DFT results

With LDA, we obtain for zinc-blende gallium nitride(110) (slab thickness = 7.9 Å) (remark: doubtful: it includes the strain energy of another functional's geometry) a specific surface energy of 2.13 J/m2. With WC, we obtain for the (10-10) surface of HfZr2N3 (space group P-3m1) (8.4 Å film) (remark: doubtful: it includes the strain energy of another functional's geometry) a specific surface energy of 2.89 J/m2. Calculations on NaSbTe₂(112̄0) (space group R3̄m) (slab thickness = 10.9 Å) with PBEsol yield a specific surface energy of 0.42 J/m2. Calculations on RuRhO₄(001) (space group P2₁/c) (slab thickness = 7.7 Å) with r2SCAN+rVV10 (remark: doubtful: it includes the strain energy of another functional's geometry) yield a specific surface energy of 1.88 J/m2. With PBEsol, we obtain for the (100) surface of CoAuGeSi (space group Pmn21) (7.1 Å film) a specific surface energy of 1.32 J/m2. Calculations on zirconium carbosulfide MAX phase(112̄0) (space group P6₃/mmc) (slab thickness = 6.8 Å) with SevenNet-l3i5 (machine-learned potential) yield a specific surface energy of 1.68 J/m2. Calculations on δ-titanium nitride(001) (slab thickness = 6.4 Å) with PBE yield a specific surface energy of 1.23 J/m2. Calculations on silver thiophosphate(100) (space group Pmn2₁) (slab thickness = 7.5 Å) with LAK (remark: doubtful: it includes the strain energy of another functional's geometry) yield a specific surface energy of 0.33 J/m2. Calculations on ordered Ta₀.₅Nb₀.₅C(112̄0) (space group P6̄m2) (slab thickness = 5.6 Å) with PBE yield a specific surface energy of 2.08 J/m2. With PBE, we obtain for ordered Sn₀.₅Si₀.₅O₂(010) (space group Cmmm) (slab thickness = 6.5 Å) a specific surface energy of 0.87 J/m2. Calculations on disilicon carbide(100) (space group Imm2) (slab thickness = 9.7 Å) with PBEsol (remark: doubtful: it includes the strain energy of another functional's geometry) yield a specific surface energy of 1.78 J/m2. Calculations on the (100) surface of Si5C2Ge3 (space group I-4m2) (3.6 Å film) with LDA (remark: doubtful: it includes the strain energy of another functional's geometry) yield a specific surface energy of 0.93 J/m2. With PBE+D4, we obtain for the (001) surface of Au3Bi (space group Pmmn) (12.3 Å film) (remark: doubtful: it includes the strain energy of another functional's geometry) a specific surface energy of 0.80 J/m2. With PBEsol, we obtain for tungsten digermanide(001) (space group I4/mmm) (slab thickness = 16.6 Å) (remark: doubtful: it includes the strain energy of another functional's geometry) a specific surface energy of 1.84 J/m2. With vdW-DF, we obtain for AlBN₂(010) (space group Pmc2₁) (slab thickness = 5.0 Å) (remark: doubtful: it includes the strain energy of another functional's geometry) a specific surface energy of 1.98 J/m2. Calculations on PdZn(112̄0) (space group R3̄m) (slab thickness = 8.5 Å) with SevenNet-l3i5 (machine-learned potential) yield a specific surface energy of 1.45 J/m2. Calculations on Al₅InAs₆(010) (space group Cm) (slab thickness = 6.1 Å) with revPBE (remark: doubtful: it includes the strain energy of another functional's geometry) yield a specific surface energy of 0.67 J/m2. With PBE, we obtain for the (001) surface of ZrTiO4 (space group I41/a) (10.4 Å film) (remark: doubtful: it includes the strain energy of another functional's geometry) a specific surface energy of 0.76 J/m2. With PBE, we obtain for Au₆Cu(112̄0) (space group R3̄m) (slab thickness = 5.8 Å) a specific surface energy of 0.94 J/m2. With LDA, we obtain for Sc₂Pb(101̄0) (space group P6₃/mmc) (slab thickness = 17.8 Å) (remark: doubtful: it includes the strain energy of another functional's geometry) a specific surface energy of 1.33 J/m2. Calculations on LaCu₂Si₂(100) (space group I4/mmm) (slab thickness = 6.2 Å) with PBEsol yield a specific surface energy of 1.65 J/m2. Calculations on α-gallium oxide(0001) (slab thickness = 13.4 Å) with PBE (remark: doubtful: it includes the strain energy of another functional's geometry) yield a specific surface energy of 1.01 J/m2. With PBE, we obtain for ordered Sn₀.₅Si₀.₅C(112̄0) (space group P6₃mc) (slab thickness = 5.0 Å) a specific surface energy of 1.66 J/m2. With LAK, we obtain for monoclinic indium niobate(001) (slab thickness = 10.3 Å) (remark: doubtful: it includes the strain energy of another functional's geometry) a specific surface energy of 1.38 J/m2.